| Crystal | Symmetry | Case | Method | Remark | Result |
|---|---|---|---|---|---|
| KCdSbCl$_6$ | P312, no. 149 | - | HSE06 | - | bulk elastic modulus 14 GPa |
| ZnLi$_3$ | Pm$\bar{3}$m, no. 221 | on the lattice of ZnAg3 | PBEsol | - | near-Fermi-level density of states (DOS, window half-width ≈ 0.2 eV) 0.400 states/eV per atom; Fermi velocity averaged over the Fermi surface 7.727 10⁵ m/s |
| Nb$_2$W$_5$ | R$\bar{3}$m, no. 166 | - | HISS | - | near-Fermi-level density of states (DOS, window half-width ≈ 0.2 eV) 0.308 states/eV per atom |
| Y3Au2In | P4/mmm | +2% biaxial strain in the (100) plane, other dimensions held | r2SCAN | - | minimum optical phonon frequency ω$_{min}$ at the Γ point (imaginary modes negative) 37.72 1/cm |
| wurtzite aluminium arsenide | - | -1.2% uniaxial strain along [0001] | PBEsol | - | E$_{strain}$ 1.394 meV per atom; uniaxial tensile stress (negative in compression) -1.601 GPa |
| Cu$_2$Co$_2$PtNi | P4/mmm, no. 123 | - | EAM (force field) | - | minimum optical phonon frequency ω$_{min}$ at the Γ point (imaginary modes negative) 77.05 1/cm |
| Zn$_4$SSe$_2$Te | Pmm2, no. 25 | - | LDA | - | minimum optical phonon frequency ω$_{min}$ at the Γ point (imaginary modes negative) 47.03 1/cm |
| LiYI$_4$ | C2/m, no. 12 | - | HSE06+D3 | - | computed VBM–CBM gap 3.23 eV |
| LaAsO$_4$ (lanthanum orthoarsenate) | I4$_1$/a, no. 88 | - | DD-r2SCANH | - | computed VBM–CBM gap 7.66 eV |
| MnPtCu$_2$ | I4/mmm, no. 139 | - | vdW-DF-cx | doubtful: it includes the strain energy of another functional's geometry | ΔH$_f$ -0.13 eV atom⁻¹ |
| La$_2$Pd$_2$Si | Immm, no. 71 | - | r2SCAN+SOC | doubtful: the average over energy may be far from the value at the Fermi level itself, and can even change the other way | near-Fermi-level density of states (DOS, window half-width ≈ 0.2 eV) 0.378 states/eV per atom |
| Pb$_2$AlNbO$_6$ | Fm$\bar{3}$m, no. 225 | +3.6% shear strain between [001] and [110] | PBEsol0 | - | computed smallest direct gap 4.679 eV |